Within HSE, a Si vacancy near the interface of SiO2 on the polar faces of 4H-SiC (5.8 Å into the 4H-SiC from interface 1, the Si face, (0001), of 4H-SiC against SiO2, at a site bonded to 4 C) (remark: one site in one model; a metastable level; this method missed its lab check) is found to have an optical charge-transition level from charge -1 to -2, relative to the 4H-SiC VBM of 2.74 eV, an E_rel (q: -1 → -2, after the vertical transition) of 0.42 eV, an optical charge-transition level from charge -2 to -1, relative to the 4H-SiC VBM of 1.98 eV, an E_rel (q: -2 → -1, after the vertical transition) of 0.35 eV and a mass-weighted distortion ΔQ (-1/-2) of 1.0 amu^½ Å.